Simulation summary

r²SCAN run on YbCN3H3 in P63/m finished: resistivity times mean free path along worst axis = 178 ×10⁻¹⁶ Ω m²
r2SCAN+rVV10 run on La2YSe3 in P-3m1 finished: bulk modulus = 79 GPa
r2SCAN+rVV10 run on KNaPaCl₆ in No. 163 finished: distance to the next valence band of its spin = 0.00 eV
r2SCAN shifted to the HSE06 gap + spin-orbit coupling run on LiTlGa₂Cl₈ in No. 148 finished: refractive index at long wavelengths = 1.81, electronic permittivity = 3.27, refractive index at 589 nm = 1.84, birefringence at long wavelengths = 0.015, birefringence at 589 nm = 0.017, Abbe number = 37